{"formula": "Ga2InN3", "sg": "I-4m2, no. 119", "case": "[001] axis strained uniaxially by -1.5%", "xc": "SCAN+rVV10", "computed minimum direct band gap [eV]": 1.009}
{"formula": "B1 BaTe", "xc": "r²SCAN", "longitudinal wave speed cL in a polycrystal [km s⁻¹]": 3.309, "transverse sound velocity vt of the polycrystalline aggregate [km s⁻¹]": 1.897, "Debye temperature from elastic constants [K]": 177.7}
{"formula": "ZnRu2V", "sg": "P4/mmm, no. 123", "case": "-1.5% strain along [110], no Poisson relaxation", "xc": "r²SCAN", "electronic density of states near the Fermi level (within about 0.2 eV) [states/eV per atom]": 0.625, "average Fermi velocity [10⁵ m/s]": 3.784, "strain energy [meV atom⁻¹]": 3.954, "σ (uniaxial, tension positive) [GPa]": -6.531}
{"formula": "MoTiTe4", "sg": "Pmmn, no. 59", "case": "at the lattice parameters of ZrMoTe4", "xc": "rVV10", "electronic density of states near the Fermi level (within about 0.4 eV) [states/eV per atom]": 0.775}
{"formula": "ordered In0.5Ga0.5As0.25Sb0.75", "sg": "P3m1, no. 156", "xc": "GGA-PBEsol", "formation enthalpy [eV per atom]": -0.1}
{"formula": "ordered Mn2FeGe0.5Si0.5", "sg": "P-4m2, no. 115", "case": "at 16 GPa", "xc": "PET-OMat-S (machine-learned potential)", "cell volume per atom [A^3/atom]": 11}
{"formula": "ordered PbSi0.5Ge0.5C", "sg": "P3m1, no. 156", "xc": "r²SCAN", "electronic density of states near the Fermi level (within about 0.4 eV) [states/eV per atom]": 0.243, "maximum zone-centre phonon frequency ω_max of the modelled cell [cm^-1]": 670.5}
{"formula": "WNb", "sg": "P21/m", "case": "on the lattice of TaNb", "xc": "r²SCAN", "mean nearest-neighbor separation [Å]": 2.823, "average distance from the W site to its 14 nearest neighbors [Å]": 3.046}